Formula & Symmetry & Case & Method & Remark & Vacancy trapping energy of interstitial argon neglecting zero-point energy (positive when trapping is favorable) [eV] & Energy released when the vacancy captures an interstitial Ar atom (positive if exothermic, with r²SCAN zero-point correction) [eV] \\
\hline
RuO2 & P42/mnm & Ar trapped at a vacancy of Ru, Ar next to 6 O & r2SCAN+rVV10 on rescaled r2SCAN geometries & not checked against measurements; run without spin, though r2SCAN would give the crystal moments; the small cell strains the interstitial, raising its energy & 5.17 & 5.17 \\
titanium & P6$_{3}$/mmc & vacancy-trapped argon, Ar at a site neighboring 12 Ti & r2SCAN+rVV10 on rescaled r2SCAN geometries & not checked against measurements & 2.59 & 2.62 \\